First-principles data

an extra O atom in amorphous Ru50Ti50, in one cell, at the most stable site, with nearby atoms Ti 1.94, Ti 1.95, Ti 1.97, Ti 1.98 Å away, without zero-point energy by PBEsol on rescaled r2SCAN geometries (remark: not checked against measurements; a learned potential made the glass) => solution energy per atom at the most stable site relative to triplet O2 gas -4.42 eV